First-principles data

## SrF2, (111)-cut slab, ~10 Å thick, outermost F replaced by H
HSE06 results
EA: 1.05 eV